Computed values

| Formula | Symmetry | System | Theory | Remark | Result |
|---|---|---|---|---|---|
| rhombohedral YSc5InN7 | R3m | point defect V_N^{0} (site 2 of 7), 42 atoms/cell | HSE | doubtful | theoretical widest gap near the Fermi level 0.480 eV |
| tetragonal CsKNa2Te2 | P4mm | - | vdW-DF2 | - | theoretical widest gap near the Fermi level 1.763 eV; theoretical gap between filled and empty levels 1.763 eV |
| orthorhombic Ga2SSe2 | Imm2 | point defect Te_Se, 1 of 18 replaced | RS-DDH | - | theoretical widest gap near the Fermi level 2.489 eV; theoretical gap between filled and empty levels 2.489 eV |
| monoclinic Cd2Zn4SSe5 | Cm | - | GGA-PBEsol | - | theoretical widest gap near the Fermi level 0.954 eV; theoretical gap between filled and empty levels 0.954 eV |